DFT results

1. Ag2CdSiTe4 in I-42m, (100) surface, 6.3 Å film: MS-PBEl (remark: doubtful: it includes the strain energy of another functional's geometry) surface energy σ 0.12 J/m2
2. TlCdCrCl<sub>6</sub> in P312, No. 149, (11-20) slab, 6.5-Å-thick slab: HSE06 surface energy σ 0.19 J/m2
3. V2GaC in R-3m, (11-20) surface, 7.3 Å film: BLYP (remark: doubtful: it includes the strain energy of another functional's geometry) surface energy σ 2.02 J/m2
4. NiAgIn<sub>2</sub> in Imm2, No. 44, (010) slab, 4.3-Å-thick slab: HISS (remark: doubtful: it includes the strain energy of another functional's geometry) surface energy σ 0.91 J/m2
5. Sc<sub>3</sub>Hf<sub>2</sub>ZrN<sub>6</sub> in C2/m, No. 12, (010) slab, 4.8-Å-thick slab: r²SCAN+SOC (remark: doubtful: it includes the strain energy of another functional's geometry) surface energy σ 3.30 J/m2
6. GeSc2Te4 in I-4m2, (100) surface, 5.9 Å film: GGA-PBEsol surface energy σ 0.27 J/m2
7. Ti<sub>8</sub>C<sub>3</sub>N<sub>2</sub> in C2/m, No. 12, (110) slab, 15.4-Å-thick slab: PET-MAD-S 1.6 (machine-learned potential) surface energy σ 2.54 J/m2
8. Cd5S2Se3 in I-4m2, (100) surface, 8.5 Å film: Stillinger-Weber (force field) surface energy σ 0.83 J/m2